formula, symmetry, method, volume [Å³ per atom]
ScIrRuAs2, F222, SevenNet-0 (machine-learned potential), 17.1
SrW2O6, C2/m, r²SCAN+rVV10, 13.8